Calculated properties

r2SCAN gives the anti-NiAs-type niobium nitride (10-10) surface (7.7 Å film) an avg. NN distance r<sub>NN</sub> of 2.157 Å, a distance between the top and bottom atomic planes of the slab of 6.449 Å and a smallest interatomic separation of 2.130 Å.
PBE+D3(BJ) gives a 2D sheet of Hf<sub>2</sub>ZrSe<sub>3</sub>Te<sub>3</sub> (Cm, #8) (1 layer) an avg. NN distance r<sub>NN</sub> of 2.737 Å, a thickness d from the bottommost to the topmost atom of 3.730 Å, a lattice parameter along the a axis of 3.817 Å and a b lattice parameter of 19.89 Å.
PBEsol predicts that the AuNiPdSn (11-20) surface (P3m1, #156) (8.0 Å film) has an avg. NN distance r<sub>NN</sub> of 2.503 Å, a distance between the top and bottom atomic planes of the slab of 6.374 Å and a smallest interatomic separation of 2.471 Å.
PBEsol predicts that the BiNbTe₄(1 0 0) surface (Pmn2₁) (t_film = 7.6 Å) has an avg. NN distance r<sub>NN</sub> of 2.708 Å, a distance between the top and bottom atomic planes of the slab of 7.680 Å and a smallest interatomic separation of 2.590 Å.
r2SCAN predicts that the (110) surface of PtAgCu2 (Pmm2) (4.4 Å film) has an avg. NN distance r<sub>NN</sub> of 2.591 Å, a distance between the top and bottom atomic planes of the slab of 2.520 Å and a smallest interatomic separation of 2.545 Å.
PBEsol gives the (11-20) face of iron selenide (FeSe) (P6<sub>3</sub>/mmc, #194) (7.4 Å film) an avg. NN distance r<sub>NN</sub> of 2.343 Å, a distance between the top and bottom atomic planes of the slab of 7.322 Å and a smallest interatomic separation of 2.343 Å.
PBEsol gives the PdAu (11-20) surface (R-3m, #166) (9.9 Å film) an avg. NN distance r<sub>NN</sub> of 2.740 Å, a distance between the top and bottom atomic planes of the slab of 8.389 Å and a smallest interatomic separation of 2.697 Å.
PBEsol predicts that the ordered PbS<sub>0.5</sub>Se<sub>0.5</sub> (11-20) surface (R-3m, #166) (6.4 Å film) has an avg. NN distance r<sub>NN</sub> of 2.893 Å, a distance between the top and bottom atomic planes of the slab of 4.201 Å and a smallest interatomic separation of 2.857 Å.
PBEsol predicts that the Ga<sub>2</sub>AlSb<sub>3</sub> (110) surface (C222<sub>1</sub>, #20) (5.8 Å film) has an avg. NN distance r<sub>NN</sub> of 2.622 Å, a distance between the top and bottom atomic planes of the slab of 3.953 Å and a smallest interatomic separation of 2.586 Å.
PBE+D3(BJ) predicts that a sheet of HfZrSe4 (C2/m) (1 layer) has an avg. NN distance r<sub>NN</sub> of 2.677 Å, a thickness d from the bottommost to the topmost atom of 3.183 Å, a lattice parameter along the a axis of 3.743 Å and a b lattice parameter of 6.475 Å.
LDA predicts that a sheet of CrMoAs2I2 (remark: doubtful: the cells may differ in a second way, such as a distortion that only some of them made, so their differences needn't come from the stated change) has an avg. NN distance r<sub>NN</sub> of 2.532 Å, a thickness d from the bottommost to the topmost atom of 9.242 Å, a lattice parameter along the a axis of 3.534 Å, a b lattice parameter of 6.305 Å and a mean Cr–neighbor distance (8 nearest neighbors) of 2.793 Å.
PBEsol predicts that the ZrTi<sub>2</sub>N<sub>3</sub> (10-10) surface (P-3m1, #164) (10.6 Å film) has an avg. NN distance r<sub>NN</sub> of 2.041 Å, a distance between the top and bottom atomic planes of the slab of 9.398 Å and a smallest interatomic separation of 1.930 Å.